hybrid DFT (HSE06) gives a Sn(Ga)-V(Ga) pair in InGaZnO₄ (indium gallium zinc oxide) (No. 10) (Ga and Zn ordered in rows, charge -1, spin 1/2, about C1 symmetry, nucleus: Ga with 5 O at 1.85 to 2.21 Å, 1.88 Å from the atom with the most spin) (remark: this charge is never the stable one; the isotropic part lacks core polarization) an isotropic ⁶⁹Ga hyperfine coupling a of -91.5 MHz and an axial ⁶⁹Ga hyperfine coupling b (A∥ = a + 2b) of -0.81 MHz. DFT (r2SCAN) gives a substrate-free layer, 0.62 nm thick, parallel to the (111) plane of NiSi₂ (nickel silicide) (No. 225) (6 atomic layers, both faces Si-terminated and cut 0.78 Å above the next Ni layer, with 8 O atoms/nm² adsorbed in an ordered layer on the top face, 300 K, current along [10-1], by projection on atomic spheres) a share of the ballistic conductance (on the adsorbed O) of 5.8 %, a share of the ballistic conductance (layer 1 from the top, Si) of 5.6 %, a share of the ballistic conductance (layer 2 from the top, Ni) of 24.3 %, a share of the ballistic conductance (layer 3 from the top, Si) of 6.4 %, a share of the ballistic conductance (layer 4 from the top, Si) of 5.0 % and a share of the ballistic conductance (layer 5 from the top, Ni) of 35.9 %. harmonic transition-state theory on rev-vdW-DF2 gives the reaction Ni(acac)2* → Ni(acac)* + acac* on Ni/Si-terminated NiSi(111) precovered with 1.3 acac per nm² (1.54 nm² cell, acac: acetylacetonate) (remark: this method missed its lab check on clean surfaces' barriers; the saddle has no imaginary mode on a rigid slab; may be too fast, as any rise to the separated fragments isn't counted; DFT didn't follow the whole path) a log10 of the forward rate constant in s⁻¹ (200 °C) of 9.9, a log10 of the forward rate constant in s⁻¹ (300 °C) of 10.3, a log10 of the forward rate constant in s⁻¹ (400 °C) of 10.6 and a log10 of the reaction probability per collision from the gas (300 °C, if the layer doesn't block it) of 0.0. r2SCAN+rVV10 predicts that m-phase HfO₂ (P21/c), Si dopant at 3.12% of cation sites, non-charge-compensated O vacancies at 1.56% of O sites (stress-free, one quasi-random Hf31SiO63 cell) has a monoclinic angle of 99.6 degrees and a volume per cation site of 34.36 Å³. r2SCAN+rVV10 gives the reaction N-SiH2I* + NH2 → N-SiHI* + NH3 (hydrogen abstraction by a radical; following N-H* + SiH2I2 → N-SiH2I* + HI; the grafted Si is bonded to one NH of the surface) on NH₂/NH-terminated β-Si₃N₄(0001) (6.0 and 6.0 nm⁻², respectively) (1.50 nm² cell) (remark: not checked against measurements; no other adsorption site was searched) an adsorption energy before reaction (negative if bound) of -0.24 eV. r2SCAN on r2SCAN+rVV10 geometries predicts that the reaction Zr-O + NH3 → Zr-NH2 + H-O of one molecule with one Zr-O bond in amorphous ZrO2 (at one 2.05 Å bond picked as typical, with the attacked Zr bonded to 7 O, and the leaving O to 3 Zr at angles of 98° and 140° to the bond) (remark: not checked against measurements; a learned potential made the glass; other bonds change too; the search is unsure in glasses with a metal; includes a lasting rearrangement of the glass) has an energy of the molecule beside the bond before it reacts (relative to the free gas and the empty glass) of 1.59 eV. hybrid DFT (HSE06) predicts that a single H substituting for one O in amorphous In–Ga oxide of composition In:Ga = 1:2 (mean over 5 sites with 1 In + 2 Ga around the site) (remark: a learned potential made the glass; not checked against measurements; the RPA puts such levels lower in energy; some of its traps are shallow in r2SCAN, and may ionise in a larger cell) has a transition level below conduction band (+1/-1) of -0.59 eV and a transition level below conduction band (+1/-1, after any downhill hop at each charge) of -0.75 eV. B2GP-PLYP-D3(BJ)//ωB97X-D3(BJ) gives gaseous Zr(NMe2)2 (name: bis(dimethylamido)zirconium) (remark: not checked against measurements; a ground state's spin is unsure) an adiabatic ionization energy of 5.33 eV. ωB97X-D3(BJ) predicts that the reactant complex of the gas-phase oxidative addition IrCl(CO)2 + H2O → IrH(OH)Cl(CO)2 (singlet) has a O-H distance (bond that the reaction breaks) of 0.98 Å, a O-H Mayer bond order (bond that the reaction breaks) of 0.92, a Ir-O distance (bond that the reaction forms) of 2.16 Å, a Ir-O Mayer bond order (bond that the reaction forms) of 0.35, a Ir-H distance (bond that the reaction forms) of 2.49 Å and a Ir-H Mayer bond order (bond that the reaction forms) of 0.00. hybrid DFT (HSE06) predicts that V_O near the a-Al₂O₃/a-SiO₂ interface (3.7 Å into the amorphous Al2O3 from interface 1, at a site bonded to 3 Al) (remark: one site in one model; includes a wider rearrangement of the stack; not converged with the cell's size; a lower structure may be missing; this method missed its lab check) has a transition level above valence band of amorphous Al2O3 (+2/0) of 3.47 eV, a transition level below conduction band of amorphous Al2O3 (+2/0) of 1.97 eV, a transition level above valence band of amorphous SiO2 (+2/0) of 3.99 eV and a transition level below conduction band of amorphous SiO2 (+2/0) of 3.49 eV. transition-state theory on rev-vdW-DF2//r2SCAN+rVV10 predicts that the reaction MoCl5 → MoCl4* + Cl* at a full inhibitor layer of ethanol (bound by EtOH → C2H5O* + ½ H2; 4.7 per nm²) on clean Cu(111) (1.48 nm² cell, gas at 10 Pa) (remark: not checked against measurements; an unconfirmed saddle; the inhibitors move aside, over an unknown barrier; the product can fall back, so it assumes a further step that takes 1 s; with estimated vibrations) has a log10 of the net rate per site in s⁻¹, ignoring competing reactions (250 °C) of -4.0, a log10 of the net rate per site in s⁻¹, ignoring competing reactions (400 °C) of -3.1 and a log10 of the net rate per site in s⁻¹, ignoring competing reactions (550 °C) of -3.7. ωB97M-V/SMD//B3LYP-D4 gives the aqueous cleavage of the Si-N bond of Si(OH)3-NH2 (a cluster model of silicon nitride) by water (helped by NH4⁺) (3 further explicit waters, etchant at 1 mol/L, associative path) (remark: this method missed its lab check; ωB97M-V's Si-N barriers are far below those from measured etch rates) a Gibbs energy barrier at 25 °C (largest rise from the reactants or any minimum reached first) of 37.7 kJ/mol, a log10 of the Eyring rate per bond in s⁻¹ (25 °C, 1 mol/L of etchant) of 6.2 and a log10 of the second-order Eyring rate constant per bond in L mol⁻¹ s⁻¹ (25 °C, dilute limit) of 6.2. transition-state theory on rev-vdW-DF2//r2SCAN+rVV10 predicts that HfCl4 adsorbed on a full inhibitor layer of (dimethylamino)trimethylsilane (bound by SiMe3(NMe2) → SiC3H9* + C2H6N*; 0.8 per nm²) on clean, unfunctionalized surface of amorphous HfO₂ (1.19 nm² cell, gas at 10 Pa) (remark: not checked against measurements; one patch of a glass that a learned potential made; with estimated vibrations) has a log10 of the equilibrium fractional coverage by the intact molecule, ignoring reactions (250 °C) of 0.0. HSE06 on r2SCAN geometries predicts that an O atom (bonded to 3 Ga at 1.82 to 1.97 Å) (the lower in coupling of 2 such) in In-Ga-O in the amorphous phase (In:Ga at. ratio 1:5) (defect-free, quenched sample 2) (remark: such values missed their lab check; a learned potential made the glass) has a quadrupole coupling C_Q of ¹⁷O of 5.61 MHz. DFT-PBEsol predicts that rutile-type TiO₂ with 1 Al and 1 Ta substituted on the Ti sublattice per 8-formula-unit cell (lowest arrangement found, (001) film at -2% biaxial strain, space group Cm, the ideal rutile cell's axes a ≤ b) (remark: not checked against measurements; the cell is polar, so this may be a frozen ferroelectric's response; undoped rutile TiO2 comes out much too soft; includes local shifts around the defects) has an ionic polarization from formal charges of 7.2 μC/cm². r2SCAN+rVV10//rev-vdW-DF2 gives the OH-covered Mo/N-terminated β-Mo₂N(001) surface (1.08 nm² cell) (remark: not checked against measurements) a mean formation energy per adsorbate (0.9 per nm², against H2O(g) and H2(g)) of -1.10 eV, a mean formation energy per adsorbate (3.7 per nm², against H2O(g) and H2(g)) of -1.34 eV, a mean formation energy per adsorbate (5.6 per nm², against H2O(g) and H2(g)) of -1.31 eV, a mean formation energy per adsorbate (7.4 per nm², against H2O(g) and H2(g)) of -1.29 eV, a mean formation energy per adsorbate (9.3 per nm², against H2O(g) and H2(g)) of -1.28 eV and a mean formation energy per adsorbate (11.1 per nm², against H2O(g) and H2(g)) of -1.22 eV. B2GP-PLYP-D3(BJ)//ωB97X-D3(BJ) predicts that gaseous Mo(CO)(PMe3) (name: carbonyl(trimethylphosphine)molybdenum) (remark: not checked against measurements; a ground state's spin is unsure; spin-contaminated) has an anion vertical detachment energy of 0.63 eV. r2SCAN on HSE06 geometries gives the point defect V(O) in alpha-Al₂O₃ (No. 167) (charge +1, spin 1/2, about C2 symmetry, nucleus: Al with 5 O at 1.84 to 1.95 Å, with the most spin, mean of 2 alike) a quadrupole coupling eQVzz/h of ²⁷Al of 6.71 MHz and a net spin on the atom (in its Voronoi cell) of 0.215 electrons. HSE06 + Boltzmann transport with a constant mean free path gives Ca₅Cu₂Cd intermetallic (No. 140) (r2SCAN structure) (remark: the same calculation in r2SCAN missed its lab check) an apparent carrier density from the size of the mean Hall coefficient at 295 K of 16.7 ×10²² cm⁻³ and a Hall mobility at 295 K per nm of mean free path of 0.185 cm²/(V s). r2SCAN+rVV10 gives MeOH adsorbed on Mo(110), with half a layer of O in threefold hollows (2×1) (coverage 0.89 per nm², intact) a shortest bond from adsorbate O to surface Mo of 2.40 Å, a largest change in C-O bond length on adsorption of 0.035 Å, a largest change in O-H bond length on adsorption of 0.014 Å and a largest change in C-H bond length on adsorption of -0.007 Å. binary-encounter-Bethe (BEB) theory on Hartree-Fock orbitals with an ωB97M-V threshold predicts that gaseous SnO(OH) (name: hydroxooxotin) (remark: not checked against measurements) has a total electron-impact ionization cross section at 100 eV of 6.42 Å², a total electron-impact ionization cross section at 200 eV of 5.25 Å², a total electron-impact ionization cross section at 500 eV of 3.17 Å² and a total electron-impact ionization cross section at 1000 eV of 1.94 Å². B3LYP-D4/C-PCM with no outer waters gives [Ni(C₆H₆NO₆)(H₂O)₂]⁻(aq) (octahedral, triplet, ligand bound by 1 amine N and 3 carboxyl O; ligand, in any protonation state: nitrilotriacetate) a highest harmonic wavenumber of 3834 cm-1. ωB97M-V//ωB97X-D3(BJ) gives the gas-phase dissociation Nb(NtBu)(NEt2)3⁺ → Nb(NtBu)(NEt2)2⁺ (rearranged) + NEt2 (remark: not checked against measurements) a dissociation energy at 0 K of 2.42 eV. DFT (r2SCAN) predicts that t-phase HfO₂ (space group P42/nmc) with 3.12 cation% Al and 3.12 cation% Ta (stress-free, one quasi-random Hf30AlTaO64 cell) (remark: not checked against measurements; the tetragonal cell is distorted, and is tetragonal only on average; the cell is held, and may deform if free) has a mean optical permittivity of 4.62. rev-vdW-DF2 gives CH₃Cl adsorbed at the Ru/Si-terminated (110) face of CsCl-type RuSi a zero-point energy change on adsorption of 0.03 eV, a net Bader charge on the adsorbate of 0.04 e, a work function change on adsorption (one adsorbate per 0.97 nm²) of -0.81 eV and a highest harmonic wavenumber of the adsorbate of 3086 cm-1. HSE06 (relaxed in HSE06) predicts that oxygen vacancy in 5:1:6 amorphous In-Ga-Zn oxide (In:Ga:Zn cation ratio) (mean over samples) (remark: a learned potential made the glass; not checked against measurements) has a long-range migration barrier from the deepest site (charge +2) of 1.28 eV. r2SCAN+rVV10 gives wurtzite AlN with Y on 16.7% of the cation sites (stress-free, one quasi-random Al40Y8N48 cell) a density of 3.731 g/cm³, an effective polar phonon frequency (perpendicular to c) of 600 cm-1 and an effective polar phonon frequency (along c) of 520 cm-1. ωB97X-D3(BJ) predicts that gaseous SiH2(iPr)⁻ (singlet, anion of: dihydrido(isopropyl)silicon) has a zero-point energy of 2.921 eV. ωB97M-V/SMD//B3LYP-D4 gives the transition state in the aqueous cleavage of the Zr-O bond of ZrF3-OZr(OH)3 (a cluster model of ZrO2) by OH⁻ (3 further explicit waters, etchant at 1 mol/L, hydrolysis; at this point: Zr-O breaks) a Zr-O Wiberg bond order (bond to the leaving group) of 0.04, an intrinsic atomic orbital charge on the central Zr of 1.85 e and an intrinsic atomic orbital charge on the leaving O of -0.88 e. LAK predicts that Heusler LiAg2In (Fm-3m) (r2SCAN structure) has a mean Fermi velocity of 13.6 ×10⁵ m/s. RPBE gives the coincidence interface of B20 CoSi(001) with Ti-terminated TiN(111) (matched at 6:15 surface cells, rotated by 0°, TiN strained by 1.5% and -2.4%) (remark: not checked against measurements; an idealized interface; the interface was relaxed in a higher electronic state; its electronic or magnetic state is unsure) a work of cleaving inside the CoSi, leaving its interfacial layer attached of 2.67 J/m². PBEsol ΔSCF on r2SCAN+rVV10 geometries gives an F atom (bonded to Si of the surface) of reacted BF3 (split into CH3BF2 (with CH3 from the slab, with no bond to the surface) and F (on Si)) on amorphous SiO₂ with 4.1 Si-CH₃ groups/nm² (coverage 0.69 per nm²) (remark: its lab check passed, but had no case like this; one small patch, and a learned potential made the glass; other products may be lower) a core-level F 1s binding energy (from the vacuum level of the adsorbate-free surface, calibrated to one measured line) of 691.61 eV.